Calculated properties

We ran HSE06 on r2SCAN geometries on an O atom (neighbours Ga at 1.85 Å (which has 3 O), Ga at 1.86 Å (4 O), Ga at 1.97 Å (5 O); 2.76 Å from the defect) at interstitial H (charge -1; as H on metal; nearest metals Ga at 1.6 Å, In at 2.3 Å, Ga at 3.0 Å, In at 3.1 Å and Ga at 3.2 Å) in amorphous In-Ga oxide (In:Ga = 1:5) (remark: such values missed their lab check; a learned potential made the glass; usually not the lowest form at this charge) and found that its NQCC C_Q for ¹⁷O is 4.81 MHz and its asymmetry parameter η of the electric field gradient tensor is 0.31.

When an O atom (bonded to 1 In and 3 Zn; to 1 In and 2 Zn without the defect; 3.22 Å from the defect) at interstitial H (charge -1; as H on metal; nearest metals Zn at 1.6 Å, Zn at 1.8 Å, Zn at 2.9 Å, In at 2.9 Å and In at 3.1 Å) in amorphous oxide of In and Zn in the atomic ratio 2:1 is calculated with r2SCAN (remark: such values missed their lab check; a learned potential made the glass; usually not the lowest form at this charge), the NQCC C_Q for ¹⁷O is 2.26 MHz and the asymmetry parameter η of the electric field gradient tensor is 0.86.